Calculated properties

Bi in place of Si at the interface of CoSi2(111) on Si(111), type B, 1.95×10¹⁴ per cm² / r²SCAN (remark: an idealized interface; this method failed its lab check) / electron Schottky barrier height shift, doped minus undoped -0.28 eV
two-layer Nb$_{3}$TeI$_{7}$ slab / r2SCAN+rVV10 (remark: this method failed a lab check: normal stiffness) / normal stiffness 45.3 GPa/nm
crystalline MoNb/a-HfO$_{2}$ interface, with 7 O/nm² at the interface / r²SCAN (remark: a learned potential made the glass; this method failed its lab check) / EWF 4.244 eV
1L-ZrSeS/1L-HfS$_{3}$ / r2SCAN+rVV10 with HSE06 band edges / barrier height for electrons going from the bottom layer to the top layer -0.222 eV
TiC(100) on LuPd(100) / r2SCAN+rVV10 / interfacial work of separation 2.71 J/m² / shortest distance across the interface 2.41 angstrom / work function difference (film minus the substrate) 0.93 eV
Fm-3m Ni(111) on P-4m2 InGaSb2(100) [zincblende (110)] / r2SCAN+rVV10 / shortest distance across the interface 2.33 angstrom / interface dipole potential 0.61 eV
P21/c ZrO2(11-1) on Fm-3m Tl2PtCl6(100) / r2SCAN+rVV10 with HSE06 band edges / barrier height for holes going from the film to the substrate -0.76 eV / barrier height for electrons going from the substrate to the film 1.88 eV
In$_{x}$Ga$_{1-x}$As (x = 0.125)/Al$_{x}$Ga$_{1-x}$As (x = 0.6875) heterojunction, pseudomorphic on GaAs(001) / HSE06 + spin-orbit coupling / barrier height for electrons going from the first layer to the second layer 0.417 eV / barrier height for holes going from the first layer to the second layer 0.448 eV / computed energy gap of the first layer 1.089 eV / computed energy gap of the second layer 1.954 eV